Calculated properties

At the r2SCAN level, an alpha-PbF2(001) slab (Pnma) (11.5 Å slab) shows an ionization potential (IP) of 6.6 eV.
According to rSCAN, an ordered Cd0.75Zn0.25Se(010) slab (Cm) (8.4 Å slab) has an ionization potential (IP) of 6.2 eV.